Calculated properties

DFT-r2SCAN run on Ag2PbP2O7 [P-1] finished: K_0 = 36 GPa
DFT-r2SCAN run on Cu2GaAlTe4 [I-4] finished: K_0 = 55 GPa
DFT-r2SCAN run on trigonal Li3Ni2Al4 [P-3m1] finished: K_0 = 91 GPa
DFT-r2SCAN run on Ca2Rh2Sb [C2/c] finished: K_0 = 79 GPa
DFT-r2SCAN run on orthorhombic Hf3MoCu2 [Cmmm] finished: K_0 = 141 GPa
DFT-r2SCAN run on TaW4Mo4 [I4/mmm] finished: K_0 = 286 GPa
r2SCAN+U run on Mg2Ni3O8 [C2/m] finished: K_0 = 160 GPa
DFT-r2SCAN run on orthorhombic Li3Cu13 [Amm2] finished: K_0 = 118 GPa
DFT-r2SCAN run on tetragonal Sr4Nb3O10 [I4/mmm] finished: K_0 = 164 GPa
DFT-r2SCAN run on hexagonal ThNiAl [P-62m] finished: K_0 = 109 GPa
DFT-r2SCAN run on CoCu3Ga6 [P3m1] finished: K_0 = 117 GPa
DFT-r2SCAN run on hexagonal Zr4C3Bi [P6_3/mmc] finished: K_0 = 163 GPa